{"formula": "CoF (cobalt(I) fluoride)", "sg": "Fm-3m", "xc": "r2SCAN+U", "formation enthalpy [eV per atom]": -1.0}
{"formula": "SnAl2SiSe6", "sg": "P1", "xc": "r2SCAN+rVV10", "formation enthalpy [eV per atom]": -0.7}